| Compound | Functional | B (hydrostatic compression) [GPa] |
|---|---|---|
| YAP (yttrium orthoaluminate) | r2SCAN, under hydrostatic pressure | 208.8 |
| 6H-BaTcO3 | r2SCAN, under hydrostatic pressure | 140.7 |